Computed values

According to HSE06 hybrid DFT, Tc substituting for Al (Tc_Al) in w-aluminum nitride (charge +1, spin 1/2, about Cs symmetry, nucleus: Tc with 4 N at 1.90 to 2.07 Å, part of the defect and with the most spin) (remark: transition-metal guests' couplings missed their lab check; the orbital term is left out, and may be large) has a smallest-magnitude principal value of the ⁹⁹Tc hyperfine tensor of -57.5 MHz, an intermediate-magnitude principal value of the ⁹⁹Tc hyperfine tensor of -315 MHz, a ⁹⁹Tc hyperfine A-tensor eigenvalue with the largest absolute value of -481 MHz and a core-electron part of the hyperfine constant A_iso(⁹⁹Tc) of -73.9 MHz.